removal of one iodine atom from an isolated FeI(CO) molecule to leave Fe(CO)
functional: r2SCAN-D4//ωB97X-D3(BJ)
remark: not checked against measurements; a ground state's spin is unsure
bond strength (BDE, 0 K): 3.65 eV

the gas-phase dissociation BH3 → BH2 + H
functional: PBE0-D3(BJ)//ωB97X-D3(BJ)
remark: not checked against measurements
bond strength (BDE, 0 K): 4.31 eV